Calculated properties

Compound, Symmetry, System, Functional, out-of-plane (c-axis) ρλ product [10⁻¹⁶ Ω m²]
BaRhZn2, R-3m, -, r2SCAN, 53.77
Y4AgCd, "P4/mmm, tetragonal", -, r2SCAN, 21.64
BaAg2As2, "P4/mmm, tetragonal", -, PBEsol, 8.460
ScO, "P63/mmc, hexagonal", -, r2SCAN, 6.241
CaAgCu, "P4/nmm, tetragonal", at the lattice parameters of CaMgCu, r2SCAN, 42.58
Ag2Zn3Al, R-3m, -, r2SCAN, 10.21
ZrTiSi, "P4/nmm, tetragonal", -, r2SCAN, 23.58
SrPdCd4, "P-6m2, hexagonal", -, r2SCAN, 9.495